{"formula": "tetragonal MgSO4", "sg": "No. 82", "xc": "r2SCAN meta-GGA", "electron effective mass [electron masses]": 0.60}
{"formula": "NaLiUSe3", "sg": "C2/m", "xc": "r2SCAN meta-GGA", "formation energy [eV per atom]": -1.5}
{"formula": "hexagonal Ba2InAlO5", "sg": "No. 194", "xc": "r2SCAN meta-GGA", "electron density of states mass [m_e]": 0.48, "effective density of conduction states at 300 K [per cm³]": 8.2e+18, "distance to the next conduction band [eV]": 0.19, "hole mass [m_e]": 3.6, "hole density of states mass [m_e]": 7.5, "effective density of valence states at 300 K [per cm³]": 5.2e+20}
{"formula": "hexagonal SrMgAg", "sg": "No. 189", "xc": "r2SCAN meta-GGA", "width of hyperbolic range [eV]": 0.00, "mean interband ε2 from 800 to 2500 nm": 33}
{"formula": "monoclinic Nb2NiTe2Se4", "sg": "No. 12", "xc": "r2SCAN+rVV10", "nearest neighbours (Ni–Se) [Å]": 2.30, "nearest neighbours (Ni–Te) [Å]": 2.51, "nearest neighbours (Nb–Se) [Å]": 2.61}
{"formula": "trigonal CsNaNbF6", "sg": "No. 163", "xc": "r2SCAN meta-GGA", "nearest neighbours (Nb–F) [Å]": 1.99, "nearest neighbours (Na–F) [Å]": 2.29, "nearest neighbours (Cs–F) [Å]": 3.01}
{"formula": "YAg2BiSe4", "sg": "P2/m", "xc": "r2SCAN meta-GGA", "electron mass (along b) [m_e]": 0.14, "electron mass (at 12° from [10−1]) [m_e]": 0.27, "electron mass (at 14° from [101]) [m_e]": 0.33}
{"formula": "trigonal KTlReF6", "sg": "No. 163", "xc": "r2SCAN meta-GGA", "nearest neighbours (Re–F) [Å]": 1.96, "nearest neighbours (K–F) [Å]": 2.68, "nearest neighbours (Tl–F) [Å]": 2.77}
{"formula": "Mg2Ni3Sb", "sg": "R-3m", "xc": "r2SCAN meta-GGA", "remark": "metallic, and in good metals electrons carry most of the heat", "bulk over shear modulus": 1.97, "longitudinal sound speed [km/s]": 5.58, "transverse sound speed [km/s]": 3.07, "mean sound speed [km/s]": 3.42, "Debye temperature [K]": 414, "minimum lattice thermal conductivity [W/(m K)]": 1.1}
{"formula": "monoclinic SrB2Se4", "sg": "No. 14", "xc": "r2SCAN meta-GGA", "formation energy [eV per atom]": -0.8}
{"formula": "triclinic ZrSeSBr2", "sg": "No. 2", "xc": "HSE06 hybrid DFT", "calculated least direct gap [eV]": 2.28, "calculated band gap with spin-orbit coupling [eV]": 2.12}
{"formula": "Bi2ZnZrO6", "sg": "R3", "xc": "r2SCAN meta-GGA", "electrons per atom (filled shells, Zr 4d)": 1.8, "band centre from the valence band top (filled shells, Zr 4d) [eV]": -3.25, "electrons per atom (filled shells, O 2p)": 5.0, "band centre from the valence band top (filled shells, O 2p) [eV]": -2.38}
{"formula": "tetragonal Cu2MnAlSe4", "sg": "No. 82", "xc": "r2SCAN meta-GGA", "magnetisation [T]": 0.26, "spin polarisation at Fermi level [%]": 100}
{"formula": "orthorhombic Ca3Ni3Cu", "sg": "No. 63", "xc": "r2SCAN meta-GGA", "states at the Fermi level per eV per atom of its element (Ca 3d)": 0.30, "states at the Fermi level per eV per atom of its element (Ni 3d)": 0.73, "states at the Fermi level per eV per atom of its element (Cu 3d)": 0.16}
{"formula": "orthorhombic MgCu5", "sg": "No. 65", "xc": "r2SCAN meta-GGA", "permittivity at 633 nm (ε1)": -12, "permittivity at 633 nm (ε2)": 4.5}
{"formula": "monoclinic C4S6", "sg": "No. 14", "xc": "r2SCAN+rVV10", "distance to the next valence band [eV]": 0.23}